Crystal, Symmetry, System, Functional, Remark, Result
ScPt4Al3, R-3m, "neutral platinum-on-scandium antisite defect, 32-site supercell", optB88-vdW, -, density of states within about 0.4 eV of the Fermi level 0.320 states/eV per atom
CdHg4STe4, Imm2, "(100) surface, 6.8 Å film", HSE06 hybrid DFT, -, ionization potential 5.53 eV
Ag2Al2S3Te, C2, -, DFT-LDA, -, volume 22.0 Å³ per atom
YTa2N4, Cmcm, "substitutional boron on the nitrogen site (next to 3 Ta and 2 Y), 1 out of 24", r2SCAN meta-GGA, -, substitution energy 3.77 eV
KZnSb(11-20) surface, P-6m2, 6.7 Å thin film, optPBE-vdW, doubtful: it includes the strain energy of another functional's geometry, surface energy 0.47 J/m²
LaIrH6, R-3m, -, DFT (PBEsol), -, lattice constant a 4.620 Å; lattice constant c 11.62 Å
Hf3VFe8, R3m, -, r2SCAN meta-GGA, doubtful, lattice constant a 4.926 Å; lattice constant c 24.10 Å
ZrNbTe4, P-3m1, "neutral hydrogen interstitial, 24 atoms per supercell, pure elements as reference", TM, doubtful: it includes the strain energy of another functional's geometry, defect formation energy -0.03 eV
Mg6IrBi2, P31m, "Mn substituting for Ir, 1 in 6", r2SCAN+rVV10, -, density of states within about 0.4 eV of the Fermi level 0.295 states/eV per atom; spin polarisation near the Fermi level -5.83 %; largest spin moment on one atom 4.020 μB
wolframite-type ScTaO4, -, -, DFT (PBEsol), -, computed band gap 4.07 eV
CuFeCl3Br, P1, "neutral iron-on-copper antisite defect, 24-site supercell", HSEsol, doubtful, computed widest gap near the Fermi level 0.808 eV
A15 Mo3Ir, -, "substitutional titanium on the molybdenum site, 1 out of 24", HSE06 hybrid DFT, -, substitution energy -1.53 eV
LaCu2O4, I41/a, "neutral lanthanum vacancy, 28-site supercell", r2SCAN meta-GGA, -, mean outward shift of the defect site's first shell of neighbours 0.115 Å; largest shift of a host atom 0.205 Å
Cu2ZnSnS4, I-42m, "Ru substituting for Cu, 1 in 8", BLYP, -, net spin moment of the cell 2.926 μB; largest spin moment on one atom 1.679 μB
Ca2AgSi3, Fmmm, "substitutional arsenic on the silicon site (site 2 of 2), 1 out of 12", r2SCAN+SOC, -, density of states within about 0.4 eV of the Fermi level 0.232 states/eV per atom
AsSe2, C2/m, "sheet, 3 layers", r2SCAN+D3(BJ), -, electron affinity 4.05 eV
SrSn2Te3, P-3m1, -, r2SCAN meta-GGA, -, mean electron mass 0.19 electron masses
CdCoOS, -, "(100)-oriented slab, ≈11-Å-thick layer with the outermost Cd substituted by Ca, indices in the ordered crystal's lattice basis", HSE06 hybrid DFT, "doubtful: the cells may differ in a second way, such as a distortion that only some of them made, so their differences needn't come from the stated change", largest spin moment on one atom 2.520 μB
Sc7Cl12, R-3, "substitutional aluminum on the scandium site (6-fold site), 1 out of 14", SCAN, -, density of states within about 0.4 eV of the Fermi level 0.683 states/eV per atom
V2ZrCrN4, Pmmm, -, HSE06 hybrid DFT, -, net moment 0.87 μB per atom
Ga2Sc3AlN4P2, Cm, -, DFT (PBEsol), -, volume 15.5 Å³ per atom
MgCd4S2Se3, Cm, "substitutional indium on the cadmium site (site 2 of 4), 1 out of 12", DFT (PBEsol), doubtful, substitution energy 0.74 eV
CaScB4, P6/mmm, "(11-20) surface, 7.9 Å film", r2SCAN meta-GGA, -, density of states within about 0.2 eV of the Fermi level 0.296 states/eV per atom
Ir2PtGe4, C2/m, -, SOGGA, -, density of states within about 0.2 eV of the Fermi level 0.276 states/eV per atom
MgZn2S2Te(100) surface, Imm2, 10.0 Å thin film, DFT-LDA, -, electron affinity 3.65 eV
MgB4, Pnma, "(001) surface, 14.8 Å film", PET-MAD-S 1.6 (machine-learned potential), -, surface energy 2.29 J/m²
Cd5Se3Te2, Cm, "P substituting for Te (site 1 of 2), 1 in 6", HISS, -, computed gap between filled and empty levels 0.000 eV
Mg2Sc2Pd5Pt7, I-42m, -, MACE-MPA-0 (machine-learned potential), -, bulk modulus 152 GPa
Mg2Pd3Sn2(11-20) surface, R3m, 11.2 Å thin film, HSE06 hybrid DFT, -, computed band gap 0.00 eV
CaYRhGa, Amm2, "Pb substituting for Ga, 25% Pb", rVV10, -, density of states within about 0.4 eV of the Fermi level 0.712 states/eV per atom
PdNiIn2, Fm-3m, "(110) surface, 6.8 Å film", HSE06 hybrid DFT, -, work function 4.45 eV
Hf3Ta2Se10, C2/m, "freestanding sheet, 1L", r2SCAN+D3(BJ), -, computed band gap 0.00 eV